DFT results

We ran r2SCAN on HSE06 geometries on Si on Al's site next to interstitial N in wurtzite AlN (P63mc) (charge -1, spin 1/2, about C1 symmetry, nucleus: Al with 5 N at 1.92 to 2.08 Å, 2.94 Å from the atom with the most spin) (remark: this charge is never the stable one) and found that its quadrupole coupling eQVzz/h of ²⁷Al is -2.07 MHz and its net spin on the atom (in its Voronoi cell) is 0.011 electrons.

When the F_{O}-N_{O} associate in theta-Al2O3 (charge -1, spin 1/2, on the O site with 3 Al at a mean 1.83 Å and the O site with 4 Al at a mean 1.93 Å, about C1 symmetry, nucleus: Al with 3 O at 1.77 to 1.80 Å and 1 F at 1.82 Å, with the most spin) is calculated with DD-PBE0 on HSE06 geometries (remark: this charge is never the stable one), the quadrupole coupling eQVzz/h of ²⁷Al is 9.13 MHz and the net spin on the atom (in its Voronoi cell) is 0.284 electrons.